First-principles data

LAK on r²SCAN geometries predicts that an In atom (neighbours O at 2.14, 2.16, 2.20, 2.35 and 2.54 Å; nearest metal In at 3.05 Å; 2.26 Å from the defect) with the most spin in its sphere at an O vacancy (charge +1; the missing O was bonded to 4 In; nearest metals In at 2.2 Å, In at 2.3 Å, In at 2.3 Å, Ga at 3.3 Å and Ga at 3.6 Å) in amorphous In-Ga oxide (In:Ga = 1:2) (remark: not checked against measurements; a learned potential made the glass; it may ionize in a larger cell; the isotropic part lacks core polarization; this form is never the stable one in HSE06) has a ¹¹⁵In hyperfine tensor average (A$_{xx}$ + A$_{yy}$ + A$_{zz}$)/3 of 2419 MHz, a smallest-magnitude eigenvalue of the In-115 hyperfine matrix of 2371 MHz, a ¹¹⁵In hyperfine interaction along the principal axis of second-strongest coupling of 2374 MHz and a principal ¹¹⁵In hyperfine coupling constant of greatest magnitude of 2510 MHz.
HSE06 on r²SCAN geometries gives an In atom (neighbours O at 2.07, 2.19, 2.19, 2.20 and 2.21 Å; nearest metal Zn at 3.06 Å; 2.4 Å from the defect) at an O vacancy holding one H (charge 0; as H on metal; the missing O was bonded to 2 In and 1 Ga; nearest metals Zn at 1.7 Å, Ga at 1.9 Å, In at 2.4 Å, In at 2.5 Å and In at 3.8 Å) in amorphous In-Ga-Zn oxide (In:Ga:Zn = 1:2:1) (remark: not checked against measurements; a learned potential made the glass; it may ionize in a larger cell; this method's Ga and In couplings were 30 to 70% too small in two measured radicals; the isotropic part lacks core polarization; this form is never the stable one in HSE06) a ¹¹⁵In hyperfine tensor average (A$_{xx}$ + A$_{yy}$ + A$_{zz}$)/3 of 116 MHz, a smallest-magnitude eigenvalue of the In-115 hyperfine matrix of 113 MHz, a ¹¹⁵In hyperfine interaction along the principal axis of second-strongest coupling of 114 MHz and a principal ¹¹⁵In hyperfine coupling constant of greatest magnitude of 123 MHz.
HSE06 on r²SCAN geometries predicts that an In atom (neighbours O at 2.06, 2.11, 2.16, 2.16 and 2.32 Å; nearest metal In at 3.08 Å; 2.2 Å from the defect) at an O vacancy (charge +1; the missing O was bonded to 3 In and 1 Zn; nearest metals In at 2.2 Å, In at 2.3 Å, Zn at 2.6 Å, In at 2.6 Å and Ga at 3.3 Å) in amorphous mixed oxide of indium, gallium and zinc in the atomic proportions 4:1:1 (remark: not checked against measurements; a learned potential made the glass; it may ionize in a larger cell; this method's Ga and In couplings were 30 to 70% too small in two measured radicals; the isotropic part lacks core polarization; this form is never the stable one in HSE06) has a ¹¹⁵In hyperfine tensor average (A$_{xx}$ + A$_{yy}$ + A$_{zz}$)/3 of 768 MHz, a smallest-magnitude eigenvalue of the In-115 hyperfine matrix of 741 MHz, a ¹¹⁵In hyperfine interaction along the principal axis of second-strongest coupling of 742 MHz and a principal ¹¹⁵In hyperfine coupling constant of greatest magnitude of 819 MHz.
LAK on r²SCAN geometries gives an In atom (neighbours O at 2.15, 2.17, 2.27 and 2.37 Å; nearest metal Zn at 2.95 Å; 2.23 Å from the defect) with the most spin in its sphere at an O vacancy holding one H (charge 0; as H on metal; the missing O was bonded to 2 In, 1 Ga and 1 Zn; nearest metals Ga at 2.1 Å, In at 2.2 Å, Zn at 2.3 Å, In at 2.3 Å and Zn at 3.3 Å) in non-crystalline InGaZnO$_{4}$ (remark: not checked against measurements; a learned potential made the glass; the structure isn't a minimum in HSE06; it may ionize in a larger cell; the isotropic part lacks core polarization; this form is never the stable one in HSE06) a ¹¹⁵In hyperfine tensor average (A$_{xx}$ + A$_{yy}$ + A$_{zz}$)/3 of 6909 MHz, a smallest-magnitude eigenvalue of the In-115 hyperfine matrix of 6822 MHz, a ¹¹⁵In hyperfine interaction along the principal axis of second-strongest coupling of 6824 MHz and a principal ¹¹⁵In hyperfine coupling constant of greatest magnitude of 7082 MHz.
DFT (r2SCAN) gives an In atom (neighbours O at 2.14, 2.16, 2.18 and 2.22 Å; nearest metal Zn at 2.96 Å; 2.17 Å from the defect) at an O vacancy (charge +1; the missing O was bonded to 4 In; nearest metals In at 2.1 Å, In at 2.2 Å, In at 2.5 Å, In at 2.6 Å and In at 3.6 Å) in amorphous mixed oxide of indium, gallium and zinc in the atomic proportions 3:1:1 (remark: not checked against measurements; a learned potential made the glass; the structure isn't a minimum in HSE06; this method's Ga and In couplings were 30 to 70% too small in two measured radicals; the isotropic part lacks core polarization; this form is never the stable one in HSE06) a ¹¹⁵In hyperfine tensor average (A$_{xx}$ + A$_{yy}$ + A$_{zz}$)/3 of 1501 MHz, a smallest-magnitude eigenvalue of the In-115 hyperfine matrix of 1455 MHz, a ¹¹⁵In hyperfine interaction along the principal axis of second-strongest coupling of 1458 MHz and a principal ¹¹⁵In hyperfine coupling constant of greatest magnitude of 1589 MHz.
DFT (r2SCAN) gives an In atom (neighbours O at 2.07, 2.10, 2.13, 2.14 and 2.36 Å; nearest metal Ga at 3.13 Å; 4.28 Å from the defect) at an O vacancy (charge +1; the missing O was bonded to 1 In, 1 Ga and 2 Zn; nearest metals Zn at 1.8 Å, In at 2.0 Å, Zn at 2.3 Å, Ga at 2.5 Å and Zn at 3.2 Å) in amorphous mixed oxide of indium, gallium and zinc in the atomic proportions 1:1:2 (remark: not checked against measurements; a learned potential made the glass; it may ionize in a larger cell; this method's Ga and In couplings were 30 to 70% too small in two measured radicals; the isotropic part lacks core polarization; this form is never the stable one in HSE06) a ¹¹⁵In hyperfine tensor average (A$_{xx}$ + A$_{yy}$ + A$_{zz}$)/3 of 86.8 MHz, a smallest-magnitude eigenvalue of the In-115 hyperfine matrix of 85.8 MHz, a ¹¹⁵In hyperfine interaction along the principal axis of second-strongest coupling of 86.4 MHz and a principal ¹¹⁵In hyperfine coupling constant of greatest magnitude of 88.4 MHz.
DFT (r2SCAN) gives an In atom (neighbours O at 2.07, 2.07, 2.13, 2.20 and 2.31 Å; nearest metal Ga at 3.21 Å; 3.05 Å from the defect) at interstitial H (charge 0; as H on metal; nearest metals Zn at 1.7 Å, Zn at 1.8 Å, Ga at 2.9 Å, In at 3.0 Å and Zn at 3.1 Å) in amorphous mixed oxide of indium, gallium and zinc in the atomic proportions 5:1:6 (remark: a learned potential made the glass; the structure isn't a minimum in HSE06; this method's Ga and In couplings were 30 to 70% too small in two measured radicals; the isotropic part lacks core polarization; this form is never the stable one in HSE06) a ¹¹⁵In hyperfine tensor average (A$_{xx}$ + A$_{yy}$ + A$_{zz}$)/3 of -44.1 MHz, a smallest-magnitude eigenvalue of the In-115 hyperfine matrix of -42.7 MHz, a ¹¹⁵In hyperfine interaction along the principal axis of second-strongest coupling of -44.0 MHz and a principal ¹¹⁵In hyperfine coupling constant of greatest magnitude of -45.5 MHz.
HSE06 on r²SCAN geometries gives an In atom (neighbours O at 2.12, 2.12, 2.16, 2.24, 2.27 and 2.38 Å; nearest metal In at 3.18 Å; 6.56 Å from the defect) at an O vacancy holding one H (charge 0; as H on metal; the missing O was bonded to 2 In and 1 Ga; nearest metals Ga at 1.9 Å, In at 2.2 Å, In at 2.3 Å, In at 3.4 Å and In at 3.5 Å) in amorphous In-Ga oxide (In:Ga = 2:1) (remark: not checked against measurements; a learned potential made the glass; this method's Ga and In couplings were 30 to 70% too small in two measured radicals; the isotropic part lacks core polarization; this form is never the stable one in HSE06) a ¹¹⁵In hyperfine tensor average (A$_{xx}$ + A$_{yy}$ + A$_{zz}$)/3 of 64.4 MHz, a smallest-magnitude eigenvalue of the In-115 hyperfine matrix of 62.5 MHz, a ¹¹⁵In hyperfine interaction along the principal axis of second-strongest coupling of 62.6 MHz and a principal ¹¹⁵In hyperfine coupling constant of greatest magnitude of 68.1 MHz.
DFT (r2SCAN) gives an In atom (neighbours O at 2.08, 2.08, 2.13, 2.13 and 2.18 Å; nearest metal Zn at 2.98 Å; 3.24 Å from the defect) at interstitial H (charge 0; as H on metal; nearest metals Zn at 1.8 Å, Zn at 1.8 Å, Zn at 1.9 Å, Zn at 2.8 Å and In at 3.2 Å) in a-InZnO (In:Zn = 1:2) (remark: a learned potential made the glass; this method's Ga and In couplings were 30 to 70% too small in two measured radicals; the isotropic part lacks core polarization; this form is never the stable one in HSE06) a ¹¹⁵In hyperfine tensor average (A$_{xx}$ + A$_{yy}$ + A$_{zz}$)/3 of -33.1 MHz, a smallest-magnitude eigenvalue of the In-115 hyperfine matrix of -32.7 MHz, a ¹¹⁵In hyperfine interaction along the principal axis of second-strongest coupling of -33.1 MHz and a principal ¹¹⁵In hyperfine coupling constant of greatest magnitude of -33.4 MHz.
DFT (r2SCAN) predicts that an In atom (neighbours O at 2.04, 2.18, 2.20, 2.24, 2.31 and 2.31 Å; nearest metal Zn at 3.18 Å; 5.31 Å from the defect) at an O vacancy (charge +1; the missing O was bonded to 1 In, 1 Ga and 1 Zn; nearest metals Ga at 1.9 Å, Zn at 2.3 Å, In at 2.6 Å, Zn at 3.0 Å and In at 3.5 Å) in amorphous mixed oxide of indium, gallium and zinc in the atomic proportions 4:2:3 (remark: not checked against measurements; a learned potential made the glass; it may ionize in a larger cell; this method's Ga and In couplings were 30 to 70% too small in two measured radicals; the isotropic part lacks core polarization; this form is never the stable one in HSE06) has a ¹¹⁵In hyperfine tensor average (A$_{xx}$ + A$_{yy}$ + A$_{zz}$)/3 of 86.8 MHz, a smallest-magnitude eigenvalue of the In-115 hyperfine matrix of 84.0 MHz, a ¹¹⁵In hyperfine interaction along the principal axis of second-strongest coupling of 84.4 MHz and a principal ¹¹⁵In hyperfine coupling constant of greatest magnitude of 92.2 MHz.
LAK on r²SCAN geometries predicts that an In atom (neighbours O at 2.01, 2.02, 2.11 and 2.16 Å; nearest metal Ga at 3.34 Å; 4.11 Å from the defect) at an O vacancy (charge +1; the missing O was bonded to 1 In and 2 Ga; nearest metals Ga at 1.7 Å, In at 2.1 Å, Ga at 2.3 Å, Ga at 3.2 Å and Ga at 3.7 Å) in amorphous mixed oxide of indium, gallium and zinc in the atomic proportions 2:3:1 (remark: not checked against measurements; a learned potential made the glass; the isotropic part lacks core polarization; this form is never the stable one in HSE06) has a ¹¹⁵In hyperfine tensor average (A$_{xx}$ + A$_{yy}$ + A$_{zz}$)/3 of 55.5 MHz, a smallest-magnitude eigenvalue of the In-115 hyperfine matrix of 53.9 MHz, a ¹¹⁵In hyperfine interaction along the principal axis of second-strongest coupling of 54.3 MHz and a principal ¹¹⁵In hyperfine coupling constant of greatest magnitude of 58.2 MHz.
DFT (r2SCAN) gives an In atom (neighbours O at 2.06, 2.13, 2.14, 2.19 and 2.24 Å; nearest metal Zn at 2.99 Å; 4.34 Å from the defect) at an O vacancy holding two H (charge +1; as two H on metals; the missing O was bonded to 1 In, 1 Ga and 2 Zn; nearest metals In at 1.8 Å, Zn at 2.2 Å, Zn at 2.2 Å, Ga at 2.3 Å and Zn at 3.5 Å) in amorphous In-Ga-Zn oxide (In:Ga:Zn = 2:1:1) (remark: a learned potential made the glass; the structure isn't a minimum in HSE06; this method's Ga and In couplings were 30 to 70% too small in two measured radicals; the isotropic part lacks core polarization; this form is never the stable one in HSE06) a ¹¹⁵In hyperfine tensor average (A$_{xx}$ + A$_{yy}$ + A$_{zz}$)/3 of -29.3 MHz, a smallest-magnitude eigenvalue of the In-115 hyperfine matrix of -27.5 MHz, a ¹¹⁵In hyperfine interaction along the principal axis of second-strongest coupling of -29.8 MHz and a principal ¹¹⁵In hyperfine coupling constant of greatest magnitude of -30.5 MHz.
LAK on r²SCAN geometries gives an In atom (neighbours O at 2.08, 2.17, 2.21, 2.23, 2.28 and 2.37 Å; nearest metal Zn at 3.11 Å; 6.29 Å from the defect) at an O vacancy holding one H (charge 0; as H on metal; the missing O was bonded to 3 Ga; nearest metals Ga at 1.9 Å, Ga at 1.9 Å, Ga at 2.5 Å, Ga at 3.3 Å and Ga at 3.3 Å) in amorphous mixed oxide of indium, gallium and zinc in the atomic proportions 1:3:2 (remark: not checked against measurements; a learned potential made the glass; the isotropic part lacks core polarization; this form is never the stable one in HSE06) a ¹¹⁵In hyperfine tensor average (A$_{xx}$ + A$_{yy}$ + A$_{zz}$)/3 of 42.6 MHz, a smallest-magnitude eigenvalue of the In-115 hyperfine matrix of 41.7 MHz, a ¹¹⁵In hyperfine interaction along the principal axis of second-strongest coupling of 42.2 MHz and a principal ¹¹⁵In hyperfine coupling constant of greatest magnitude of 43.9 MHz.
DFT (r2SCAN) gives an In atom (neighbours O at 2.10, 2.12, 2.15, 2.18 and 2.22 Å; nearest metal In at 3.20 Å; 3.93 Å from the defect) at an O vacancy (charge +1; the missing O was bonded to 3 In; nearest metals In at 2.1 Å, In at 2.5 Å, In at 2.6 Å, In at 3.1 Å and In at 3.3 Å) in a-InZnO (In:Zn = 5:1) (remark: not checked against measurements; a learned potential made the glass; it may ionize in a larger cell; this method's Ga and In couplings were 30 to 70% too small in two measured radicals; the isotropic part lacks core polarization; this form is never the stable one in HSE06) a ¹¹⁵In hyperfine tensor average (A$_{xx}$ + A$_{yy}$ + A$_{zz}$)/3 of 143 MHz, a smallest-magnitude eigenvalue of the In-115 hyperfine matrix of 142 MHz, a ¹¹⁵In hyperfine interaction along the principal axis of second-strongest coupling of 142 MHz and a principal ¹¹⁵In hyperfine coupling constant of greatest magnitude of 144 MHz.
DFT (r2SCAN) predicts that an In atom (neighbours O at 2.01, 2.07, 2.09, 2.13 and 2.61 Å; nearest metal In at 3.33 Å; 2.3 Å from the defect) at an O vacancy (charge +1; the missing O was bonded to 4 In; nearest metals In at 1.9 Å, In at 2.2 Å, In at 2.3 Å, In at 2.6 Å and In at 3.6 Å) in non-crystalline In$_{2}$O$_{3}$ (remark: not checked against measurements; a learned potential made the glass; it may ionize in a larger cell; this method's Ga and In couplings were 30 to 70% too small in two measured radicals; the isotropic part lacks core polarization; this form is never the stable one in HSE06) has a ¹¹⁵In hyperfine tensor average (A$_{xx}$ + A$_{yy}$ + A$_{zz}$)/3 of 142 MHz, a smallest-magnitude eigenvalue of the In-115 hyperfine matrix of 135 MHz, a ¹¹⁵In hyperfine interaction along the principal axis of second-strongest coupling of 137 MHz and a principal ¹¹⁵In hyperfine coupling constant of greatest magnitude of 154 MHz.